Task: estimate the MACE-MPA-0 (machine-learned potential) result for ZnPd3Mg2 (P4/mmm) (remark: doubtful: it relaxed to a cell whose proportions differ from the given one's by over 8%).
Answer: Voigt–Reuss–Hill shear modulus 33.41 GPa, E_Hill 90.02 GPa, single-crystal elastic constant C11 115.8 GPa, single-crystal elastic constant C12 91.74 GPa, single-crystal elastic constant C13 88.48 GPa and single-crystal elastic constant C33 114.3 GPa

Task: estimate the MACE-MPA-0 (machine-learned potential) result for CaAgAuIn (F-43m).
Answer: average volume per atom 21.9 Å^3/atom

Task: estimate the PBEsol result for BeHg3TeS3 (R3m).
Answer: polycrystalline longitudinal elastic wave velocity vl 3.406 km/s, S-wave velocity of the polycrystalline material 1.672 km/s and Debye temperature from elastic wave velocities 193.7 K

Q: What does PBEsol+DMFT give for SnTiScN (P-6m2)?
A: The calculated band gap is 0.00 eV.

Task: estimate the HSE06 result for PdNi3 (Pm-3m) (lattice fixed to that of Ni3Fe).
Answer: average DOS within approximately ±0.2 eV of the Fermi level 0.398 states/eV per atom, spin polarisation near the Fermi level -41.14 % and largest atomic spin magnetic moment 0.903 μ_B

Task: estimate the r2SCAN result for SrMg2As2O8 (R-3).
Answer: average volume per atom 12.1 Å^3/atom

Q: What does optPBE-vdW give for MgCdZn2Te4 (Cm)?
A: The formation energy is -0.57 eV atom⁻¹.

Task: estimate the HSE06+D3(BJ) result for ZrSn2S3Se3 (P3m1) (+0.75% uniaxial strain along [11-20]) (remark: without LO-TO splitting).
Answer: highest optical phonon frequency at Γ 347 cm^-1

Q: What does revTPSS give for Cd2MgSeTe2 (Imm2)?
A: The electron effective mass m* is 0.11 mₑ.

Task: estimate the N12 result for GaAl3AsSb3 (Amm2).
Answer: Debye temperature from elastic wave velocities 294.1 K

Task: estimate the r2SCAN result for Cu3Zr2 (P4/nmm) (remark: without LO-TO splitting).
Answer: highest optical phonon frequency at Γ 237 cm^-1

Task: estimate the HSE06 result for SrBa5O2S4 (C2/m).
Answer: average volume per atom 27.7 Å^3/atom